First-principles data

| Compound | Functional | Result |
|---|---|---|
| HfB2 (10-11) (P6/mmm)/ZrB2 (10-11) (P6/mmm) interface | r²SCAN+rVV10 | W_sep 6.57 J/m²; shortest interfacial contact distance 1.83 Å; ΔΦ (HfB2 relative to ZrB2) 0.214 eV |
| I4/mmm Ba2SnO4(001) on Fm-3m MgO(100) | r²SCAN+rVV10 | W_sep 0.740 J/m²; shortest interfacial contact distance 2.16 Å; dipole potential step across the interface -1.74 eV |
| Xe (111) (Fm-3m)/Ag3PS4 (010) (Pmn21) interface | r²SCAN+rVV10 | W_sep 0.179 J/m²; shortest interfacial contact distance 3.85 Å; dipole potential step across the interface -0.206 eV |
| GaAs (110) (F-43m)/FeP2 (010) (Pnnm) interface, fit 2 | r²SCAN+rVV10 | W_sep 1.08 J/m²; shortest interfacial contact distance 2.28 Å; dipole potential step across the interface -0.689 eV |